Simulation summary

- Ta2SSe3 [No. 156], Br_Se (site 3 of 3), 1 out of 12: PET-MAD-S 1.6 (machine-learned potential) (remark: doubtful: it includes the strain energy of another functional's geometry) substitution energy -0.34 eV